Formula, Symmetry, System, Functional, Remark, Result
the reactant complex of the gas-phase ligand exchange Mo((CH3)3CN)2(N(CH3)2)2 + SiH2Cl2 → MoH((CH3)3CN)2(N(CH3)2) + SiHCl2N(CH3)2, -, singlet, ωB97X-D3(BJ), -, Mo-N distance (bond that the reaction breaks) 2.12 Å; Mo-N Mayer bond order (bond that the reaction breaks) 0.56; Si-H distance (bond that the reaction breaks) 1.47 Å; Si-H Mayer bond order (bond that the reaction breaks) 0.92; Mo-H distance (bond that the reaction forms) 3.33 Å; Mo-H Mayer bond order (bond that the reaction forms) 0.00
reaction Ti(CH3CH(CH3)O)4* → Ti(CH3CH(CH3)O)3* + CH3CH(CH3)O* on Si-terminated C54-TiSi2(111) precovered with 2.8 CH3CH(CH3)O per nm², -, 1.82 nm² surface supercell, harmonic transition-state theory on rev-vdW-DF2, "this method missed its lab check on clean surfaces' barriers; the surface itself rearranges; the search may have missed a lower arrangement of the layer; may be too fast, as any rise to the separated fragments isn't counted", "log10 of the forward rate constant in s⁻¹ (200 °C) -5.5; log10 of the forward rate constant in s⁻¹ (300 °C) -2.9; log10 of the forward rate constant in s⁻¹ (400 °C) -1.0; log10 of the reaction probability per collision from the gas (300 °C, if the layer doesn't block it) -14.2"
wurtzite ZnO, P63mc, "Ag on Zn's site next to a vacancy of Zn, charge +1, spin 1, about C1 symmetry, nucleus: O with 3 Zn at 2.01 Å, with the most spin", hybrid DFT (HSE06), the ground state is unsure, principal ¹⁷O hyperfine value (smallest in size) 36.2 MHz; principal ¹⁷O hyperfine value (middle in size) 36.5 MHz; principal ¹⁷O hyperfine value (largest in size) -154 MHz; core-polarization part of the isotropic ¹⁷O hyperfine coupling 54.7 MHz
diffusion of the Ni self-interstitial in bulk Pnma NiSi, -, -, DFT (PBEsol), the same calculation in r2SCAN missed its lab check; a path might leave an antisite behind, migration barrier 2.02 eV
monoclinic HfO2, P21/c, "Lu on Hf's site next to Sn on Hf's site, charge +1, spin 1, about C1 symmetry, nucleus: Hf with 7 O at 2.01 to 2.34 Å, 3.77 Å from the atom with the most spin", PBEsol on HSE06 geometries, -, net spin on the atom (in its Voronoi cell) -0.011 electrons
HfZrO4, Pc, "F on O's site next to La on Hf's site, polar orthorhombic phase, Hf and Zr in alternate (001) planes, charge -1, spin 1/2, on the O site with 1 Hf and 2 Zr at a mean 2.11 Å, about C1 symmetry, nucleus: La with 7 O at 2.21 to 2.82 Å and 1 F at 2.44 Å, part of the defect, 3.83 Å from the atom with the most spin", DD-PBE0 on HSE06 geometries, hardly checked against measurements for such a metal; the isotropic part lacks core polarization, isotropic ¹³⁹La hyperfine coupling a -0.27 MHz; axial ¹³⁹La hyperfine coupling b (A∥ = a + 2b) 0.44 MHz
charge-compensated Sc-doped tetragonal ZrO2 (P42/nmc) with Sc on 12.5% of cation sites and vacancies on 3.12% of O sites, -, "epitaxially strained to the (001) plane of the polar phase at -2% biaxial strain, in its own lowest-energy orientation, single Zr28Sc4O62 SQS", DFT (r2SCAN), not checked against measurements, mean optical permittivity 4.98
amorphous In-Ga mixed oxide with a molar In-to-Ga ratio of 1:2, -, "O atom (bonded to 1 In and 3 Ga; 3.41 Å from the defect) at interstitial H (charge +1; as a hydroxyl; nearest metals Ga at 2.4 Å, Ga at 2.4 Å, Ga at 3.0 Å, Ga at 3.1 Å and In at 3.4 Å)", HSE06 on r2SCAN geometries, such values missed their lab check; a learned potential made the glass, quadrupole coupling C_Q of ¹⁷O 4.11 MHz
Ta2AlC, "P6_3/mmc, no. 194", "V_Ta–N complex, N adjacent to 3 Al and 1 Ta, including the cost of creating the vacancy, NH3 as N source with H2 as by-product, elemental reservoir for the removed Ta", r2SCAN+rVV10 on rescaled r2SCAN geometries, not checked against measurements; a site further from the vacancy may bind it more, solution energy (without zero-point energy) 3.46 eV; solution energy (with zero-point energy from r2SCAN) 3.05 eV
amorphous In-Ga mixed oxide with a molar In-to-Ga ratio of 1:1, -, "O atom (bonded to 4 In; 2.59 Å from the defect) at interstitial H (charge -1; as H on metal; nearest metals Ga at 1.7 Å, In at 1.9 Å, Ga at 2.9 Å, Ga at 3.0 Å and In at 3.5 Å)", DFT (r2SCAN), such values missed their lab check; a learned potential made the glass; usually not the lowest form at this charge, quadrupole coupling C_Q of ¹⁷O 3.25 MHz; field-gradient asymmetry η 0.10
adsorbate-free Ni(111), -, "Cl atom (in Cl4Mo; bonded to Mo, and to Ni of the surface; one of 2 alike) of the adsorbed product of the step MoCl5 → MoCl4* + Cl*, at a coverage of 1.20/nm²", RPBE ΔSCF on r2SCAN+rVV10 geometries, "its lab check passed, but had no case like this; the product may have lower forms", "core-level Cl 2p3/2 binding energy (from the Fermi level, calibrated to one measured line) 198.38 eV"
gaseous SnOF2, -, name: difluorooxotin, G0W0@ωB97X-D3(BJ)//ωB97X-D3(BJ), not checked against measurements, "binding energy of occupied level 2 (counted from the highest, with levels of like energy grouped) 13.3 eV; binding energy of occupied level 3 (counted from the highest, with levels of like energy grouped) 15.5 eV; binding energy of occupied level 4 (counted from the highest, with levels of like energy grouped) 16.1 eV; binding energy of occupied level 5 (counted from the highest, with levels of like energy grouped) 16.5 eV; binding energy of occupied level 6 (counted from the highest, with levels of like energy grouped) 18.5 eV; binding energy of occupied level 7 (counted from the highest, with levels of like energy grouped) 28.1 eV"